When Fe3CoNi8 in P2/m is calculated with rVV10 (remark: doubtful: it includes the strain energy of another functional's geometry), the heat of formation is -0.07 eV per atom.
When TaSbO5 in I4mm is calculated with r²SCAN (remark: doubtful: it includes the strain energy of another functional's geometry), the heat of formation is -2.08 eV per atom.
When MgLiSn in F-43m is calculated with PBE, the heat of formation is -0.11 eV per atom.
When YPt2Sb2 in I4/mmm is calculated with PW91 (remark: doubtful: it includes the strain energy of another functional's geometry), the heat of formation is -0.56 eV per atom.
When BaSrZr2O6 in Amm2 (started as Cm) is calculated with LDA (remark: doubtful: it includes the strain energy of another functional's geometry), the heat of formation is -3.63 eV per atom.
When PtCoSi4 in R-3m is calculated with SevenNet-l3i5 (machine-learned potential), the heat of formation is -0.49 eV per atom.
We ran SCAN on BaGeCO in P3m1 (remark: doubtful: it includes the strain energy of another functional's geometry) and found that its heat of formation is -0.67 eV per atom.
When BaMnPbAs in Imm2 is calculated with r²SCAN (remark: doubtful: it includes the strain energy of another functional's geometry), the heat of formation is -0.62 eV per atom.